Q: What does r2SCAN give for Bi2ZrF11 (space group Ibam)?
A: The number of electrons in occupied 6s states per Bi atom is 1.7, the bismuth 6s band centre (filled states only, Fermi level at zero) is -7.36 eV, the number of electrons in occupied 6p states per Bi atom is 0.9, the bismuth 6p band centre (filled states only, Fermi level at zero) is -4.76 eV, the number of electrons in occupied 4d states per Zr atom is 1.4 and the zirconium 4d band centre (filled states only, Fermi level at zero) is -4.23 eV.